According to r2SCAN, W-site Bi in amorphous W2C (mean over sites) (remark: a learned potential made the glass) has a net atomic charge of Bi from Bader analysis of 0.22 e, a Bader atomic volume of Bi of 19.4 Å³, a Bi magmom of 0 μ_B and a first-neighbour distance of the Bi atom of 2.54 Å.